## organosilica glass (SiCOH) with Si:CH3 = 3:2 (model composition Si27C18O45H54), reaction Si-CH3 + H2O → Si-OH + CH4 of one molecule with one Si-CH3 bond, for one 1.83 Å Si–C bond selected for low transition-state energy, attacked Si coordinated by 3 O and 1 C, leaving C by 3 H and 1 Si, at 111°, 111° and 111° to the breaking bond
r2SCAN+rVV10 results
remark: not checked against measurements; the glass is a bond-switching model
energy of the pre-reaction complex relative to the gas-phase molecule and the bare glass: -0.41 eV